TiAgIn (P63/mmc), (11-20) surface, 7.0 Å film
functional: HSE06
computed energy band gap: 0.00 eV

lithium niobate-type TiMgO3
functional: PBEsol+DMFT
largest screened d-shell local moment in the paramagnetic phase: 0.024 μB
largest instantaneous d-shell moment m_inst: 1.173 μB

La3Sr3Na3O2F16 (P1, #1), middle pair
functional: HSE06
computed max. energy gap near EF: 3.909 eV
computed occupied-unoccupied gap: 3.439 eV
net spin magnetic moment per cell: 2 μB
highest spin moment of any atom: 0.916 μB
energy of the pair relative to the two isolated defects: 0.005 eV

Sn6Au2Pd, (100) slab, about 10 Å thick (on the ordered crystal's own axes), with Pb for the outermost Sn
functional: HSE06
remark: doubtful
density of states N(E) averaged over approximately EF ± 0.2 eV: 0.426 states/eV per atom

FrHPo(010) (Amm2, #38), 9.4 Å film
functional: HISS
computed energy band gap: 0.00 eV

Ba7Al10 (R-3m), Zn substituting for Al (site 2 of 3), 1 in 20
functional: BEEF-vdW
remark: doubtful: it includes the strain energy of another functional's geometry
ΔE_sub: 0.11 eV

Hg2MgSe3(100) (Imm2, #44), 8.6 Å film
functional: r²SCAN+SOC
remark: doubtful: it includes the strain energy of another functional's geometry
surface formation energy: 0.29 J/m2

Nb13Ta3 (Amm2, #38), Sc_Ta (next to 6 Nb and 2 Ta), 1 in 6
functional: r2SCAN
ΔE_sub: 0.67 eV

AlMoTiN (P-3m1, #164), Cl_N (next to 6 Mo), 1 in 8
functional: PBEsol+DMFT
largest screened d-shell local moment in the paramagnetic phase: 0.159 μB
largest instantaneous d-shell moment m_inst: 1.774 μB

Pb2UTeO8(001) (P21/c, #14), 4.0 Å film
functional: r²SCAN+rVV10
surface formation energy: 0.84 J/m2

W3TaS7Te (P1, #1)
functional: mBEEF
remark: doubtful
density of states N(E) averaged over approximately EF ± 0.4 eV: 0.287 states/eV per atom

Cs3RbCd2Sn2Te8 (P222)
functional: PET-MAD-S 1.6+D3(BJ) (machine-learned potential)
atomic volume: 38.0 Å³ per atom

BeMgGe2P4 (I-4, #82)
functional: r2SCAN
second-order elastic constant C44: 61.67 GPa
VRH Poisson's ratio: 0.251
longitudinal wave speed cL in a polycrystal: 6.739 km s⁻¹
vt (polycrystal): 3.884 km s⁻¹
Debye temperature ΘD from the average sound velocity: 475.5 K

MoMg3N4 (C2/m, #12)
functional: SevenNet-l3i5+D3(BJ) (machine-learned potential)
heat of formation: -0.89 eV/atom

Cd2Cs2SPo2(010) (C2/m, #12), 4.7 Å film
functional: PBEsol
conduction band minimum below the vacuum level: 2.78 eV

AlNi5(010) (Pmmn, #59), 11.1 Å film
functional: HSEsol
magnetization M: 0.51 μ_B/atom